Calculated properties

| compound | case | functional | remark | result |
|---|---|---|---|---|
| amorphous phase of In-Ga-Zn-O with 1:2:1 cation stoichiometry | O atom (bonded to 2 Ga and 2 Zn; 3.38 Å from the defect) at interstitial H (charge +1; as a hydroxyl; nearest metals Ga at 2.4 Å, Ga at 2.8 Å, Ga at 2.8 Å, Zn at 2.8 Å and Ga at 2.9 Å) | r²SCAN | such values missed their lab check; a learned potential made the glass; includes a lasting rearrangement of the glass | ¹⁷O NMR quadrupolar coupling parameter C_Q 2.24 MHz; electric-field-gradient (EFG) asymmetry η 0.76 |
| clean (2×2)-reconstructed GaAs(111)B surface | reaction GaCl3(g) → GaCl2* + Cl* (dissociative adsorption) at two atoms of one trimer (bare As and bare As), 1.66 nm² cell | HSE06-D3(BJ)//r²SCAN+rVV10 | r2SCAN+rVV10 missed its lab check on barriers | activation energy from the adsorbed state 1.33 eV; transition-state energy relative to the separated reactants 0.21 eV; reverse activation energy 0.84 eV |